Computed values

Compound	Case	Method	Remark	Net spin on all the Hf atoms [electrons]	Net spin on all the N atoms [electrons]	Net spin on all the O atoms [electrons]	Net spin on all the Sn atoms [electrons]
m-HfO$_2$	N–Sn defect pair (NO–SnHf), net charge 0, electron spin 1/2, host O site with 3 bonds to Hf averaging 2.08 Å, symmetry close to C1	PBEsol on HSE06 geometries	this charge is never the stable one	-0.01	0.81	0.20	0.00